Simulation summary

## Si vacancy with 3 extra H atoms near the SiO₂/strained-Si₀.₇₅Ge₀.₂₅(001) interface, strained to Si, 3.5 angstroms inside the Si₀.₇₅Ge₀.₂₅ from interface 1
TASK results
remark: one site in one model; the same calculation in HSE06 missed its lab check
transition level above valence band of Si0.75Ge0.25 (0/-1): 0.42 eV

## C-type Y₂O₃, complex of a substitutional Ge impurity at the Y site and a substitutional Al impurity at the Y site (Ge_Y–Al_Y), lowest formation energy configuration for each q
DD-r²SCAN results
remark: not checked against measurements
lowest principal value of the elastic dipole (positive if it expands the crystal) (charge -1, Fermi level at the valence band top): -11.2 eV
middle principal value of the elastic dipole (positive if it expands the crystal) (charge -1, Fermi level at the valence band top): -7.0 eV
highest principal value of the elastic dipole (positive if it expands the crystal) (charge -1, Fermi level at the valence band top): -4.5 eV

## amorphous ternary oxide containing indium and zinc in a mole ratio of 1 to 2, O atom (bonded to 1 In and 3 Zn at 1.94 to 2.10 Å) (the higher in coupling of 2 such), non-defective cell, melt-quench realization 4
LAK on r²SCAN geometries results
remark: such values missed their lab check; a learned potential made the glass
quadrupole coupling C_Q of ¹⁷O: -1.36 MHz

## reaction of the OH⁻ anion with Si(OH)F₂–GeH₃ (model compound for SiGe) that cleaves the Si–Ge linkage in water, extra explicit waters: 3, etchant: 1 M, mechanism: associative
B3LYP-D4/C-PCM results
remark: this method missed its lab check; ωB97M-V's barriers for Ge and SiGe are far above those from measured etch rates
Gibbs energy rise at 25 °C (between the two points that set ωB97M-V's barrier): 56.1 kJ/mol

## atomic Cl adsorbed on Co/Si-terminated CoSi(100) precovered with 0.6 iPr-dad per nm², 1.56 nm² cell, iPr-dad: 1,4-diisopropyl-1,4-diazabutadiene
optB88-vdW//rev-vdW-DF2 results
remark: the same calculation in rev-vdW-DF2 missed its lab check on clean surfaces; the clean surface's cell may differ in width
change in adsorption energy from the clean surface (positive if weaker): -0.20 eV

## cubic OsSi in Pm-3m, no. 221, freestanding 1.52-nm-diameter nanowire oriented along the [100] direction, longitudinal transport at 300 K, one 42-atom Os₂₁Si₂₁ unit per period, from projections onto atom-centered spheres
r2SCAN meta-GGA results
share of the ballistic conductance (on the undercoordinated atoms): 76.0 %

## Si₃H₈(ads) → SiH₃SiH₂SiH₂(ads) + H(ads) on Mo₃Si(110) (Si termination, F precoverage 14.8 nm⁻²), surface cell area 1.35 nm²
harmonic transition-state theory on r²SCAN+rVV10//rev-vdW-DF2 results
remark: the same calculation in rev-vdW-DF2 missed its lab check on clean surfaces' barriers; the surface itself rearranges; the layer rearranges into a lower form than its reference; the layer has a lower arrangement that the search missed; counts from the reactant's rearranged layer; the top may be too high, as its layer is in a higher form than the reactant's; may include a further rebuilding of the surface
log10 of the backward rate constant in s⁻¹ (300 °C, per site at unit coverages): 4.2

## amorphous In-Ga-Zn oxide (In:Ga:Zn = 1:4:1), O atom (bonded to 3 Ga; 3.66 Å from the defect) at interstitial H (charge +1; as a hydroxyl; nearest metals Ga at 2.4 Å, Ga at 2.4 Å, Ga at 2.8 Å, Zn at 2.9 Å and Ga at 3.0 Å)
r2SCAN meta-GGA results
remark: such values missed their lab check; a learned potential made the glass
quadrupole coupling C_Q of ¹⁷O: 5.08 MHz
field-gradient asymmetry η: 0.46